Simulation summary

We ran r2SCAN linear response on CaLi₂O₇Os₂ (I4/mmm, #139) and found that its linear-response magnon bandwidth W is 226 meV, its Curie-Weiss temperature from linear response is -845 K and its magnon velocity from linear response is 86.9 km/s.